Within r2SCAN+rVV10, MoCl5 on clean CoSi2(111) with a Si-Co-Si trilayer termination (coverage 0.91 per nm², reacted: split into MoCl3 (on Co and Si), Cl (on Co and Si) and Cl (on Si), 2 Mo-Cl bonds opened) (remark: not checked against measurements; other products may be lower) is found to have an adsorption energy of the reacted state relative to the gas-phase molecule (negative if exothermic) of -5.16 eV.
Within r2SCAN meta-GGA, an aluminum atom occupying a zinc lattice site in InGaZnO4 (IGZO) (P2/m) (Ga and Zn ordered in rows, charge +1, atom: O with 1 Al at 1.83 Å and 2 Ga at 1.96 to 1.97 Å, 1.8 Å from the defect) is found to have a net Bader charge on O in the ground state of -1.44 e and a change in O Bader charge relative to the perfect crystal of -0.14 e.
Within r2SCAN meta-GGA, K_i diffusion in low quartz (silica) (path: the lowest for long-range travel along one line, charge +1) (remark: depends on the cell's size; not checked against measurements) is found to have an energy barrier to migration with the cell volume changed hydrostatically by -1.5% of 0.073 eV, an energy barrier to migration with the cell volume changed hydrostatically by +1.5% of 0.046 eV, a migration barrier E_m (ε_biaxial = -2%, (001) plane) of 0.121 eV, a migration barrier E_m (ε_biaxial = +2%, (001) plane) of 0.012 eV, an E_m under [100] uniaxial stress at -1% strain (most favourable orientation) of 0.042 eV and an E_m under [100] uniaxial stress at +1% strain (most favourable orientation) of 0.021 eV.
An aluminum self-interstitial in Al3Hf (I4/mmm) (D0₂₂ phase) was studied in PBEsol + transition-state theory with r2SCAN vibrations (remark: the same calculation in r2SCAN missed its lab check on diffusion in compounds), where its log₁₀(D_d / cm² s⁻¹) of the defect itself at 300 °C, perpendicular to the c axis equals -11.8.
tetragonal (P42/nmc) ZrO2 with Si on 3.12% of the cation sites and uncompensated vacancies on 1.56% of the O sites (stress-free, one quasi-random Zr31SiO63 cell) was studied in r2SCAN meta-GGA (remark: not checked against measurements), where its short lattice constant of the pseudocubic cell equals 5.082 Å, its intermediate edge length of the pseudocubic cell equals 5.083 Å and its max(a_pc, b_pc, c_pc) equals 5.206 Å.
A Zn atom (bonded to 4 O; 3.85 Å from the defect) at an O vacancy (charge +2; the missing O was bonded to 1 In, 1 Ga and 1 Zn; nearest metals Zn at 2.1 Å, Ga at 2.4 Å, In at 2.5 Å, In at 3.0 Å and Zn at 3.0 Å) in amorphous oxide with a metal composition of In:Ga:Zn = 4:2:3 was studied in LAK on r2SCAN geometries (remark: such values missed their lab check; a learned potential made the glass), where its zinc-67 quadrupolar coupling C_Q equals 21.1 MHz.
Mo_5 cluster on monolayer WS2 (unreacted with the surface) was studied in GGA-PBEsol (remark: the same calculation in r2SCAN+rVV10 missed its lab check; rests on an intact structure that is metastable against reacting with the surface), where its energy of the heaped or upright form less the flat-lying form equals -2.11 eV.
the gas-phase dissociative ionization e⁻ + BH3(SMe2) → BH2(SMe2)⁺ + H + 2 e⁻ was studied in CCSD(T)//ωB97X-D3(BJ) (remark: not checked against measurements), where its thermodynamic threshold energy at 0 K equals 9.88 eV.